DFT results

compound; case; functional; remark; B 1s XPS chemical shift relative to the defect-free host [eV]
h-BN; silicon-for-boron substitution, at the measured lattice, charge +1, atom: B with 3 N at 1.43 to 1.53 Å, 2.7 Å from the defect; HSE06 ΔSCF on r2SCAN geometries; such values missed their lab check, which had only other elements; 1.63